Calculated properties

transition-state theory on rev-vdW-DF2//r2SCAN+rVV10 (no better than guessing on published processes) predicts that the initial uptake of (1-ethyl-1,4-cyclohexadiene)(ethylbenzene)ruthenium after the inhibitor butanethiol (100 Pa; a full layer wherever it stays) on uncovered TiN(100) compared with amorphous SiO2 having an OH density of 4.1 nm⁻² (precursor at 10 Pa) (remark: this method missed its lab check on sticking probabilities; first steps on ideal surfaces, not a film's selectivity; one patch of a glass that a learned potential made; the limits are for a further step that takes 1 s or no time; the reference surface relaxed to a lower form; the slab has a lower form; this approach missed its lab check on selectivity; uptake on SiO2 is rough; uptake on TiN(100) may be too low) has a lower limit of log10 of the uptake rate on TiN(100) over that on SiO2 at 150 °C of -82.2, a lower limit of log10 of the uptake rate on TiN(100) over that on SiO2 at 250 °C of -66.4, a lower limit of log10 of the uptake rate on TiN(100) over that on SiO2 at 350 °C of -55.6, an upper-bound log10 uptake-rate ratio TiN(100)/SiO2 at 150 °C of -76.0, an upper-bound log10 uptake-rate ratio TiN(100)/SiO2 at 250 °C of -58.6 and an upper-bound log10 uptake-rate ratio TiN(100)/SiO2 at 350 °C of -48.4.